{"formula": "WO3", "sg": "No. 221", "case": "-1% uniaxial strain along [001]", "xc": "LDA", "calculated electronic band gap [eV]": 0.50, "expt.": "unstrained WO3 (γ, monoclinic I): band gap = 2.6 eV (298 K)"}
{"formula": "Fe4SnSi3", "sg": "R3", "case": "+1% uniaxial strain along [0001]", "xc": "PBE", "volume [Å3/atom]": 12.6}
{"formula": "ordered Si0.5Ge1.5N2O", "sg": "No. 1", "xc": "PBE", "CBM effective mass [mₑ]": 0.37}
{"formula": "ordered ZrS1.5Se0.5", "sg": "No. 156", "xc": "PBE+D3(BJ)", "CBM effective mass [mₑ]": 0.64}
{"formula": "ordered Hf0.75Ti0.25Se2", "sg": "No. 12", "case": "+1.5% shear strain between [100] and [010]", "xc": "optB88-vdW", "E_strain [meV atom⁻¹]": 0.201, "stress in shear [GPa]": 0.173}
{"formula": "Ba8As4OH2", "sg": "No. 139", "case": "on the lattice of Ba8Sb4OH2", "xc": "BLYP", "calculated direct gap Eg,dir [eV]": 0.790}
{"formula": "ErGa3", "sg": "No. 221", "case": "at 10 GPa", "xc": "PBE", "DOS near EF (about ±0.2 eV) [states/eV per atom]": 2.242, "Fermi-surface average of vF [10⁵ m/s]": 1.248, "spin polarization near EF [%]": -88.08, "maximum site-projected spin moment [Bohr magnetons]": 2.586}
{"formula": "ordered Ga0.5Al0.5Sb", "sg": "No. 160", "xc": "PBE", "volume [Å3/atom]": 30.2}